DFT results

Q: What does r²SCAN+rVV10 give for rutile TiO2 ((110) film at +2% biaxial strain, space group Ima2) (remark: not checked against measurements)?
A: The mean bond length of Ti is 1.959 Å, the shortest bond of Ti is 1.850 Å, the effective coordination number of Ti is 5.7, the largest displacement of Ti from its ideal site is 0.17 Å and the largest displacement of O from its ideal site is 0.02 Å.